Simulation summary

Formula & Symmetry & System & Functional & Remark & Result \\
\hline
trigonal Hf₃ZrC₂S₂ & P3m1, trigonal & neutral Hf vacancy (V_Hf) (site 2 of 3), 32-atom simulation cell & AM05 & - & density of states within about 0.4 eV of the Fermi level 0.236 states/eV per atom \\
monoclinic Ag₇Cu₂ & C2/m, monoclinic & - & optB86b-vdW & - & density of states within about 0.4 eV of the Fermi level 0.270 states/eV per atom \\
TiTaV2O6 & R3 & W substituting for V (site 1 of 2), 1 in 8 & rMS-RPBEl & doubtful: the average over energy may be far from the value at the Fermi level itself, and can even change the other way & density of states within about 0.4 eV of the Fermi level 0.297 states/eV per atom \\
trigonal Ta₂Sn₃S₂Se₈ & P3m1, trigonal & Br incorporated on the S sublattice (Br_S) (next to 3 Ta), site fraction 1/6 & rVV10 & - & density of states within about 0.4 eV of the Fermi level 0.330 states/eV per atom \\
Sc3PdGa5 & P-62m & Pb substituting for Ga (12-fold site), 10% Pb & HSE & - & density of states within about 0.4 eV of the Fermi level 0.271 states/eV per atom \\
anti-ThCr2Si2-type La₂BiO₂ & - & Cd incorporated on the Bi sublattice (Cd_Bi), site fraction 1/5 & r²SCAN & - & density of states within about 0.4 eV of the Fermi level 0.211 states/eV per atom \\
CrRh6Ga & P4/mmm & - & r²SCAN & - & density of states within about 0.4 eV of the Fermi level 0.915 states/eV per atom; spin polarisation near the Fermi level 17.52 %; largest spin moment on one atom 2.331 μB \\
hexagonal ScPt₃Al₂ & P6₃/mmc, hexagonal & neutral antisite Pt on the Sc sublattice (Pt_Sc), 48-atom simulation cell & GGA-PBEsol & - & density of states within about 0.4 eV of the Fermi level 0.314 states/eV per atom \\
monoclinic Mg₄PdBi & C2/c, monoclinic & neutral Mg vacancy (V_Mg) (4-fold site), 24-atom simulation cell & GGA-PBEsol & - & density of states within about 0.4 eV of the Fermi level 0.379 states/eV per atom \\
rhombohedral Ti₂TaNbC₃ & R3m, rhombohedral & - & HSE & - & density of states within about 0.4 eV of the Fermi level 0.451 states/eV per atom \\
tetragonal RhPd₈ & I4/mmm, tetragonal & - & vdW-DF-cx & - & density of states within about 0.4 eV of the Fermi level 1.812 states/eV per atom \\
cubic MgTaRu₂ & Fm3̄m, cubic & neutral antisite Mg on the Ru sublattice (Mg_Ru), 32-atom simulation cell & GGA-PBEsol & - & density of states within about 0.4 eV of the Fermi level 0.598 states/eV per atom \\